First-principles data

When a Mg–N defect pair (Mg_Zr–N_O) in monoclinic ZrO2 (charge 0, spin 1/2, on the O site with 3 Zr at a mean 2.09 Å, about C1 symmetry, nucleus: Zr with 6 O at 2.05 to 2.31 Å and 1 N at 2.26 Å, 2.26 Å from the atom with the most spin) is calculated with DD-PBE0 on HSE06 geometries, the ⁹¹Zr nuclear quadrupole coupling constant (NQCC) is -30.0 MHz and the ∫(ρ↑ − ρ↓) dV over the atom's Voronoi cell is -0.003 electrons.
When a substitutional S impurity at the Ge site (S_Ge) in zinc-blende GeSi (F-43m) (ordered host, defect in charge state 0) is calculated with HSE06 (partly with r2SCAN force constants) + T-matrix and Boltzmann transport (remark: the same calculation in r2SCAN missed its lab check; rough, as its electronic state depends on the k-points; the real, disordered material conducts heat much less well; rough, as a distortion around the defect is nearly unstable; the force constants are rough), the defect concentration for a 10% reduction in lattice thermal conductivity at 300 K is 3.2e+17 cm^-3 and the defect concentration for a 50% reduction in lattice thermal conductivity at 300 K is 8.6e+18 cm^-3.
We ran r2SCAN+rVV10 on a Hf atom (bonded to 4 F, and to 2 Co of the surface) of intact adsorbed HfF4 on adsorbate-free Co(0001) (at a coverage of 1.19/nm²) and found that its shortest Hf–F bond length is 1.88 angstrom, its largest bonded Hf–F distance is 2.01 angstrom, its min. Hf-Co bond length (to surface) is 2.93 angstrom, its maximum Hf–Co bond distance to the substrate is 2.95 angstrom and its perpendicular height above the outermost heavy atom of the adsorbate-free substrate is 2.6 angstrom.
When a surface O atom (bonded to 3 Ga; level with the adsorbate-free surface's top heavy atom) beside reacted HCl (split into Cl (on Ga) and H (on O)) on clean β-Ga2O3(010) surface (at a coverage of 0.73/nm²) is calculated with r2SCAN on r2SCAN+rVV10 geometries (remark: the surface is metastable, as it has a lower form; other products may be lower), the ground-state Bader charge of O is -1.25 e and the Q_Bader of O (final state, incl. core-hole charge) is -0.76 e.
When (V, Li) co-doped rutile TiO2 with 3 V and 1 Li on Ti sites in 16 formula units (lowest-energy config. found, stress = 0, SG P1, ideal rutile axes, a ≤ b) is calculated with r2SCAN+rVV10 (remark: not checked against measurements; functionals disagree on whether it's polar; the cell is polar, so this may be a frozen ferroelectric's response; undoped rutile TiO2 comes out much too soft; includes local shifts around the defects), the P_ion (formal charges) is 17.3 μC/cm².
When Ru(PF3)5* → Ru(PF3)4* + PF3* on Ru(0001) precovered with 7.5 H atoms/nm² (surface cell area 1.59 nm²) is calculated with optB88-vdW//rev-vdW-DF2 (remark: the same calculation in rev-vdW-DF2 missed its lab check on clean surfaces' barriers; the barrier may be too high, as the path starts above the reactants' lowest state; no saddle was found on the path), the top of the proposed energy profile, referenced to the adsorbed reactant is 1.09 eV and the barrier along the proposed path, relative to the gas-phase reactant is 0.27 eV.
We ran r2SCAN+rVV10 on rescaled r2SCAN geometries on boron trapped by the silicon vacancy in cubic Mo3Si (Pm-3n) (12-fold Mo-coordinated B, relative to the defect-free host, chemical potentials of α-rhombohedral B and pure Si) (remark: not checked against measurements) and found that its dissolution energy neglecting zero-point vibrations is 1.92 eV.
When Ir(111)-supported Zn6 cluster (lowest-lying isomer found, unreacted with the support) is calculated with RPBE (remark: the same calculation in r2SCAN+rVV10 missed its lab check), the average adatom–adatom binding energy per atom of the cluster, isolated-adatom reference (positive = attractive) is 0.11 eV, the energy to remove one atom from the cluster as an isolated adatom is 0.25 eV, the formation energy per atom with respect to bulk metal is -0.54 eV, the per-atom atomisation energy of the adsorbed cluster into gas-phase atoms, leaving the clean slab is 1.28 eV and the energy cost of dividing into two surface-bound clusters with 3 and 3 atoms is 0.26 eV.